* HfSi7C8 (P3m1, no. 156): DFT (PBEsol) (remark: doubtful: it includes the strain energy of another functional's geometry) energy of formation -0.18 eV per atom
* BeCdZnTe3 (P3m1, no. 156): SevenNet-0+D3(BJ) (machine-learned potential) energy of formation -0.31 eV per atom
* hexagonal WO3 (P6/mmm, no. 191): DFT (PBEsol) energy of formation -2.19 eV per atom [experimental value: WO3 (yellow, P21/c): formation enthalpy -840 kJ/mol, or -2.18 eV/atom (298 K)]
* In2Al2NSb3 (R3m, no. 160): DFT (LDA) energy of formation 0.05 eV per atom
* Ta3Fe3S8 (R-3m, no. 166): MACE-MPA-0 (machine-learned potential) energy of formation -0.61 eV per atom
* W4STe7 (P3m1): MACE-MPA-0 (machine-learned potential) (remark: doubtful: it includes the strain energy of another functional's geometry) energy of formation -0.16 eV per atom
* In6PAs4Sb (R3): PBE+D3 (remark: doubtful: it includes the strain energy of another functional's geometry) energy of formation -0.21 eV per atom
* cubic perovskite BaSnO3: PBE+D3(BJ) (remark: doubtful: it includes the strain energy of another functional's geometry) energy of formation -2.21 eV per atom